Formula & Space group & System & Functional & Remark & Work function [eV] \\
\hline
trigonal cobalt diiodide & P$\bar{3}$m1 & sheet, layer count 2 & rev-vdW-DF2 & - & 4.79 \\
orthorhombic HfTa$_2$Si$_6$ (hafnium tantalum silicide) & C222 & (001)-oriented surface, 13.3 Å thick film & r²SCAN & - & 4.16 \\
tetragonal Na-Y-Ag-In compound NaYAgIn(110) surface & P4mm & 5.1 Å thick film & DFT-LDA & - & 2.80 \\
trigonal Mn-Fe-Ni compound MnFeNi(11$\bar{2}$0) surface & P3m1 & 6.1 Å thick film & GGA-PBE & doubtful & 4.45 \\
rhombohedral NbSSe & R3m & sheet, layer count 4 & PBE+D2 & doubtful & 5.83 \\
Ca3Hg2 & P4/mbm & (100) surface, 8.4 Å film & GGA-PBE & - & 3.00 \\
tetragonal MgGaN (magnesium gallium nitride) & P4/nmm & (100)-oriented surface, 6.3 Å thick film & GGA-PBEsol & - & 3.71 \\
hexagonal Sc-In compound Sc$_2$In(10$\bar{1}$0) surface & P6$_3$/mmc & 8.6 Å thick film & GGA-PBEsol & - & 3.77 \\
hexagonal Be-Mn compound Be$_2$Mn(10$\bar{1}$0) surface & P6$_3$/mmc & 3.6 Å thick film & GGA-PBEsol & - & 4.81 \\
monoclinic Zn-Al compound Zn$_2$Al$_5$(001) surface & C2/m & 8.3 Å thick film & GGA-PBEsol & - & 4.02 \\
orthorhombic platinum digermanide(001) surface & Pnnm & 7.3 Å thick film & GGA-PBE & - & 4.55 \\
Cu3Au-type Au$_3$Li(111) surface & - & 9.2 Å thick film & MS2 & - & 4.64 \\